Simulation summary

## negatively charged NV center with a back tin atom in cubic SiC strained by (0%, +1%, −1%)
VASP (PBE) results
zero-field splitting parameter D: 1427 MHz
C-13 Fermi contact constant A_FC at C1: 58.1 MHz
carbon-13 dipolar hyperfine constant b at the C1 site: 21.7 MHz

## NV in diamond (charge state −1, cap: Si, side: Si, strain: (−1.4, +0.4, +1)%)
Our DFT code (PBE, 216 sites) results
zero-field splitting parameter D: 2372 MHz
rhombic ZFS parameter: 58.0 MHz
C-13 Fermi contact constant A_FC at C1: 138 MHz